We ran r²SCAN on Mg3Ge2CN6 (No. 12) and found that its D_calc is 3.550 g/cc, its average nearest-neighbor distance ⟨dNN⟩ is 1.678 Å, its lattice constant a is 5.642 Å, its cell length b is 10.07 Å, its lattice parameter c is 5.237 Å and its β angle of the conventional unit cell is 98.73 °.
When CaBrF (calcium fluorobromide) (No. 216) is calculated with r²SCAN, the D_calc is 3.442 g/cc, the average nearest-neighbor distance ⟨dNN⟩ is 2.792 Å, the average distance between F and its 4 nearest neighbours is 2.792 Å and the average distance between Br and its 4 nearest neighbours is 2.792 Å.
We ran HSE on Cd2ZnSe3 (No. 156) and found that its D_calc is 5.403 g/cc, its average nearest-neighbor distance ⟨dNN⟩ is 2.562 Å, its lattice constant a is 4.233 Å, its lattice parameter c is 10.44 Å and its ⟨d⟩ from the Se site to its 4 NNs is 2.600 Å.
We ran r²SCAN on Na2Ag2ThS4 (No. 12) and found that its D_calc is 4.954 g/cc, its average nearest-neighbor distance ⟨dNN⟩ is 2.649 Å, its lattice constant a is 15.14 Å, its cell length b is 4.100 Å, its lattice parameter c is 7.658 Å and its β angle of the conventional unit cell is 118.7 °.
When K2O (potassium oxide) (No. 62) is calculated with r²SCAN, the D_calc is 2.638 g/cc, the average nearest-neighbor distance ⟨dNN⟩ is 2.663 Å, the lattice constant a is 6.818 Å, the cell length b is 4.291 Å, the lattice parameter c is 8.108 Å and the first-shell ⟨d⟩ at the K site is 2.726 Å. In the lab, K2O (phase not stated) shows a density of 2.32 g/cm³ (293 K, cubic).
We ran r²SCAN on V6CuPd (No. 200) and found that its D_calc is 7.455 g/cc, its average nearest-neighbor distance ⟨dNN⟩ is 2.417 Å, its lattice constant a is 4.732 Å and its ⟨d⟩ from the Cu site to its 12 NNs is 2.640 Å.
We ran r²SCAN on AlPt (No. 51) and found that its D_calc is 12.79 g/cc, its average nearest-neighbor distance ⟨dNN⟩ is 2.663 Å, its lattice constant a is 4.484 Å, its cell length b is 2.794 Å, its lattice parameter c is 4.601 Å and its ⟨d⟩ from the Al site to its 12 NNs is 2.747 Å. Measurements on AlPt (P213) find a density of 12.8 g/cm³ (X-ray).
We ran r²SCAN on LaPtNiZn (No. 160) and found that its D_calc is 9.726 g/cc, its average nearest-neighbor distance ⟨dNN⟩ is 2.605 Å, its lattice constant a is 4.301 Å, its lattice parameter c is 14.65 Å and its ⟨d⟩ from the Pt site to its 10 NNs is 2.801 Å.
When Cu2CdSiSe2Te2 (No. 5) is calculated with HSE, the D_calc is 5.563 g/cc, the average nearest-neighbor distance ⟨dNN⟩ is 2.447 Å, the lattice constant a is 12.79 Å, the cell length b is 5.967 Å, the lattice parameter c is 5.948 Å and the β angle of the conventional unit cell is 116.4 °.
When MgCdAl4O8 (No. 216) is calculated with r²SCAN, the D_calc is 4.420 g/cc, the average nearest-neighbor distance ⟨dNN⟩ is 1.939 Å, the lattice constant a is 8.242 Å, the average distance between Cd and its 4 nearest neighbours is 2.069 Å and the average distance between Mg and its 4 nearest neighbours is 1.987 Å.
When MnFe2Co3 (No. 10) is calculated with GGA-PBEsol, the D_calc is 9.374 g/cc, the average nearest-neighbor distance ⟨dNN⟩ is 2.419 Å, the lattice constant a is 4.212 Å, the cell length b is 2.426 Å, the lattice parameter c is 5.954 Å and the β angle of the conventional unit cell is 90.20 °.
We ran r²SCAN on V2Cu3 (I4/mmm) and found that its D_calc is 8.005 g/cc, its average nearest-neighbor distance ⟨dNN⟩ is 2.528 Å, its lattice constant a is 2.528 Å, its lattice parameter c is 18.98 Å and its ⟨d⟩ from the Cu site to its 12 NNs is 2.573 Å.
When Mg3RhCd2 (No. 123) is calculated with GGA-PBEsol, the D_calc is 6.077 g/cc, the average nearest-neighbor distance ⟨dNN⟩ is 2.829 Å, the lattice constant a is 3.277 Å and the ⟨d⟩ from the Cd site to its 14 NNs is 3.134 Å.
When YAg2Si2 (No. 139) is calculated with r²SCAN, the D_calc is 6.520 g/cc, the average nearest-neighbor distance ⟨dNN⟩ is 2.574 Å, the lattice constant a is 4.138 Å, the lattice parameter c is 10.73 Å and the ⟨d⟩ from the Ag site to its 4 NNs is 2.580 Å.
When ordered Ge0.75Si0.25O2 (No. 65) is calculated with r²SCAN, the D_calc is 5.788 g/cc, the average nearest-neighbor distance ⟨dNN⟩ is 1.828 Å, the lattice constant a is 6.149 Å, the cell length b is 6.169 Å, the lattice parameter c is 5.656 Å and the ⟨d⟩ from the Ge site to its 6 NNs is 1.884 Å.
When Hg4SnS4Te (No. 160) is calculated with r²SCAN, the D_calc is 8.500 g/cc, the average nearest-neighbor distance ⟨dNN⟩ is 2.763 Å, the lattice constant a is 4.028 Å and the ⟨d⟩ from the Hg site to its 6 NNs is 2.840 Å.